Task: estimate the strained cells' stresses (r²SCAN+rVV10) result for BaPo (space group P63/mmc, #194) (temperature: 900, bands: hse06, carriers: electrons, doping: 19).
Answer: longitudinal modulus used as AMSET input 50 GPa